Simulation summary

Formula	Space group	Case	Method	N(E) within ~0.2 eV of E$_{F}$ [states/eV per atom]	Strain energy E$_{s}$ [meV/atom]	Mean in-plane stress σ$_{∥}$ (positive = tensile) [GPa]
CoNi3Al4	R-3m	+3% biaxial strain in the (0001) plane	PBE	0.528	23.55	9.889